DFT results

With PBEsol on HSE06 geometries, we obtain for the Cl_O–Zn_Al center in alpha-Al2O3 (charge +1, spin 1/2, about C1 symmetry, nucleus: Al with 6 O at 1.85 to 1.96 Å, 1.96 Å from the atom with the most spin) (remark: the isotropic part lacks core polarization) an isotropic ²⁷Al hyperfine coupling a of -12.5 MHz and an axial ²⁷Al hyperfine coupling b (A∥ = a + 2b) of 0.68 MHz.

With r2SCAN on HSE06 geometries, we obtain for interstitial N next to interstitial N in wurtzite AlN [P63mc] (charge +1, spin 1/2, about C1 symmetry, nucleus: Al with 4 N at 1.87 to 1.88 Å, 2.76 Å from the atom with the most spin) (remark: the isotropic part lacks core polarization) an isotropic ²⁷Al hyperfine coupling a of 31.8 MHz and an axial ²⁷Al hyperfine coupling b (A∥ = a + 2b) of 2.84 MHz.